- HfSiF8 [P21]: r2SCAN+rVV10 formation energy -3.73 eV/atom
- RuPoBr<sub>6</sub> [R-3]: r2SCAN+rVV10 formation energy -0.38 eV/atom
- V<sub>2</sub>RuO<sub>5</sub> [P-1]: r2SCAN+U formation energy -2.02 eV/atom
- VScCoS<sub>4</sub> [Cm]: r2SCAN+rVV10 formation energy -1.32 eV/atom
- MgB<sub>7</sub> [Amm2]: DFT (r2SCAN) formation energy -0.04 eV/atom
- Cr<sub>9</sub>Cd<sub>3</sub>S<sub>16</sub> [P6<sub>3</sub>mc]: DFT (r2SCAN) formation energy -0.98 eV/atom
- GaZn<sub>2</sub>Sc [Cm]: DFT (r2SCAN) formation energy -0.42 eV/atom
- BeO [Fm-3m]: DFT (r2SCAN) formation energy -2.47 eV/atom [observed: BeO (wurtzite, P63mc): formation enthalpy -608 kJ/mol]
- MoVTi<sub>2</sub>Te<sub>5</sub> [P2<sub>1</sub>/m]: r2SCAN+rVV10 formation energy -0.62 eV/atom
- Sn<sub>2</sub>Sc<sub>2</sub>O<sub>5</sub> [P-1]: r2SCAN+rVV10 formation energy -2.66 eV/atom
- BiGa<sub>2</sub>SrAs [P2/m]: r2SCAN+rVV10 formation energy -0.55 eV/atom
- MoSc<sub>2</sub>O<sub>6</sub> [P2<sub>1</sub>/c]: DFT (r2SCAN) formation energy -3.09 eV/atom
- Ru<sub>4</sub>Nb<sub>5</sub>B [P-1]: DFT (r2SCAN) formation energy -0.37 eV/atom
- DyZr3N2 [R-3m], no spin: DFT (r2SCAN) formation energy -1.28 eV/atom
- Gd3Nb4O3 [C2/m]: DFT (r2SCAN) formation energy -1.51 eV/atom
- Se [P-3m1]: r2SCAN+rVV10 formation energy 0.19 eV/atom [observed: Se (amorphous, vitreous): formation enthalpy 5 kJ/mol (298 K, relative to gray Se)]
- ordered GeTe<sub>0.5</sub>Se<sub>0.5</sub> [R-3m]: r2SCAN+rVV10 formation energy -0.08 eV/atom
- ZnCoB2O5 [P-1]: r2SCAN+U formation energy -2.15 eV/atom
- Zr8C4N3 [C2/m]: DFT (r2SCAN) formation energy -1.38 eV/atom
- VBaO<sub>3</sub> [P6<sub>3</sub>/mmc]: DFT (r2SCAN) formation energy -2.99 eV/atom
- MoGaO<sub>4</sub> [I4<sub>1</sub>md]: r2SCAN+U formation energy -2.03 eV/atom
- W<sub>7</sub>Ge<sub>3</sub> [P4/nmm]: DFT (r2SCAN) formation energy 0.07 eV/atom
- MoZr<sub>3</sub>N<sub>5</sub> [P2<sub>1</sub>/m]: r2SCAN+rVV10 formation energy -1.59 eV/atom
- YPSe<sub>3</sub> [P2<sub>1</sub>/c]: r2SCAN+rVV10 formation energy -1.11 eV/atom
- Mo<sub>3</sub>Ge<sub>2</sub> [C2/m]: DFT (r2SCAN) formation energy -0.06 eV/atom
- Ga<sub>3</sub>YGe [P-1]: DFT (r2SCAN) formation energy -0.46 eV/atom
- CrF [Pnma]: r2SCAN+U formation energy -1.63 eV/atom
- Ti<sub>3</sub>InN<sub>3</sub> [P4/mmm]: DFT (r2SCAN) formation energy -1.45 eV/atom
- Ag2ScCl7 [P4/mmm]: r2SCAN+rVV10 formation energy -1.26 eV/atom
- SrCrTiO6 [P-1], no spin: DFT (r2SCAN) formation energy -2.75 eV/atom
- BeSrI<sub>4</sub> [I4<sub>1</sub>/a]: DFT (r2SCAN) formation energy -1.24 eV/atom
- TlGeSe<sub>3</sub> [P1]: DFT (r2SCAN) formation energy -0.35 eV/atom